According to PBEsol on r²SCAN+rVV10 geometries, TiO₂ in its rutile form ((101) film at -0.5% biaxial strain, space group P21/c, the ideal rutile cell's axes) (remark: not checked against measurements) has a mean Born effective charge of Ti along a of 6.34 e, a mean Born effective charge of Ti along b of 6.32 e, a mean Born effective charge of Ti along c of 7.63 e, a mean Born effective charge of O along a of -3.17 e, a mean Born effective charge of O along b of -3.16 e and a mean Born effective charge of O along c of -3.81 e.
At the r²SCAN+rVV10 level, Pca21-phase HfO₂ doped with 6.25% Y and 3.12% Si (cation-site basis) and containing 1.56% compensating O vacancies (O-site basis) (fully relaxed Hf₂₉Y₂SiO₆₃ supercell, one special quasi-random structure) shows a mean static permittivity (at fixed strain) of 21.5, a static permittivity along the long axis a (at fixed strain) of 18.7, a static permittivity along b (at fixed strain) of 22.8 and a static permittivity along the polar axis c (at fixed strain) of 23.1.
At the optB88-vdW//r²SCAN+rVV10 level, the reaction [S]* + Mo(CO)6 → [S]Mo(CO)5* + CO at a full inhibitor layer of hexanethiol (bound by HexSH → C6H13* + S* + ½ H2; 2.6 per nm²) on bare Mo(110) (1.54 nm² cell) (remark: not checked against measurements; the separated products may be too high) shows a reaction energy (from the separated reactants to the separated products) of -0.09 eV.
At the ωB97M-V//ωB97X-D3(BJ) level, gaseous BMe3(NH3) (name: amminetrimethylboron) shows a change in the cation's energy on relaxing from the neutral's geometry of -1.10 eV.
At the LAK on r²SCAN geometries level, an In atom (bonded to 4 O; to 5 O without the defect; 2.32 Å from the defect) at an O vacancy (charge +2; the missing O was bonded to 1 In, 1 Ga and 1 Zn; nearest metals In at 2.3 Å, Zn at 2.4 Å, Ga at 2.7 Å, Zn at 2.9 Å and Zn at 3.5 Å) in low-density non-crystalline InGaZnO₄ (mass density 4.75 g/cm³) (remark: such values missed their lab check, which had only other elements; a learned potential made the glass; includes a lasting rearrangement of the glass) shows a quadrupole coupling C_Q of ¹¹⁵In of 596 MHz.
According to PBE0-D3(BJ)//ωB97X-D3(BJ), cleavage of the TeO–O bond in gas-phase TeO₂ (remark: not checked against measurements) has a bond dissociation energy at 0 K of 3.51 eV.
According to HSE06 ΔSCF on r²SCAN+rVV10 geometries, a surface Si atom (bonded to 3 N, and to O of the adsorbate; 0.1 Å below the adsorbate-free surface's top heavy atom) beside reacted MeOH (split into CH3O (on Si) and H (on N)) on adsorbate-free β-Si₃N₄(0001) (adsorbed at a surface density of 0.67 × 10¹⁴ per cm²) (remark: its lab check passed, but had no case like this; the surface is metastable, as it has a lower form; other products may be lower) has a core-level Si 2p3/2 binding energy (from the vacuum level of the adsorbate-free surface, calibrated to one measured line) of 107.32 eV and a core-level Si 2p3/2 binding-energy shift (relative to the substrate's own line) of 0.51 eV.
According to HSE06 on r²SCAN geometries, Bi on N's site at the I1 stacking fault on (0001) in AlN in P63mc (charge 0) (remark: not checked against measurements) has a segregation energy (on the site nearest the fault plane, negative if bound) of -0.341 eV.
According to r²SCAN+rVV10, the reaction 1/2 I2(g) → I(surface) on copper (110) surface, bare before adsorption, with 8.4 × 10¹⁴ I atoms/cm² adsorbed (A = 0.72 nm² per surface cell) (remark: this method missed its lab check; a rebuilt layer, which a real surface needn't reach) has a mean reaction energy (from zero up to this coverage) of -1.72 eV and a mean reaction energy (from 5.6 per nm² up to this coverage) of -0.63 eV.
At the DFT-r2SCAN level, the Σ13 (320)[001] symmetric tilt grain boundary in rock-salt TiC (remark: not checked against measurements) shows a work of separation to the crystal's plain, relaxed faces of 4.02 J/m² and a work of cleaving the perfect crystal on the boundary's planes of 6.48 J/m².
According to HSE06-D3(BJ)//r²SCAN+rVV10, the reaction O-H* + HfCl4 → O-HfCl3* + HCl (first ligand exchange) on a-Al₂O₃ surface, OH coverage 7.2 nm⁻² (lateral cell area of 1.11 nm²) (remark: r2SCAN+rVV10 missed its lab check on barriers; one patch of a glass that a learned potential made; other bonds change too; the saddle may be that of another motion) has an activation barrier (from the adsorbed state) of 0.84 eV, a transition-state energy (relative to the separated reactants) of -1.88 eV, a reverse barrier (from an intermediate) of 0.09 eV and an overall barrier (largest rise from any state to a later one, desorption included) of 1.10 eV.
At the LDA on r²SCAN+rVV10 geometries level, a shorted capacitor of tetragonal (P4mm) BaTiO3 (001) between RuO2-ended SrRuO3(001) electrodes (17 cation planes thick, ending in BaO, cubic perovskite SrRuO3 strained to fit the film, abrupt single-domain model, with Ca in place of all the outermost cations at its top interface, at the bottom electrode) (remark: the same calculation in r2SCAN+rVV10 missed its lab check; sensitive to spin; a band edge may be pinned at the Fermi level; a band edge is near the Fermi level in r2SCAN+rVV10, so carriers may spill into the film; includes any change in the interface's bonding) shows a change in the electron barrier on polarization switching (pointing away from the electrode minus toward it) of 0.73 eV.
At the DD-PBE0 on HSE06 geometries level, a Mg_Si-Fᵢ pair in α-quartz silica (charge -2, spin 1/2, about C1 symmetry, nucleus: Si with 4 O at 1.64 to 1.69 Å and 1 F at 1.77 Å, 1.67 Å from the atom with the most spin) shows a net spin on the atom (in its Voronoi cell) of -0.015 electrons.
At the PBEsol ΔSCF on r²SCAN+rVV10 geometries level, a Zn atom (bonded to 2 C, and to 2 Al and 2 Ru of the surface) of intact adsorbed ZnEt2 on clean (110) surface of RuAl (adsorbed at a surface density of 1.00 × 10¹⁴ per cm²) (remark: not checked against measurements; at best metastable, as a reacted form is lower) shows a core-level Zn 2p3/2 binding-energy shift (relative to Zn bonded to 2 C in gaseous ZnEt2, after adding the adsorbate-free surface's work function) of -2.09 eV.
According to DFT (LDA), perovskite-structured BaCeO₃ (relaxed to zero stress, Pnma symmetry, referred to the pseudocubic cell with a ≤ b ≤ c) (remark: the same calculation in PBEsol on the r2SCAN+rVV10 structure missed its lab check) has an optical permittivity along a of 5.44, an optical permittivity along b of 5.50 and an optical permittivity along c of 5.50.
At the B2GP-PLYP-D3(BJ)//ωB97X-D3(BJ) level, the gas-phase ion-pair formation e⁻ + AlMe2(tBu) → AlMe(tBu)⁺ + CH3⁻ + e⁻ (remark: not checked against measurements) shows a thermochemical threshold energy at 0 K of 9.43 eV.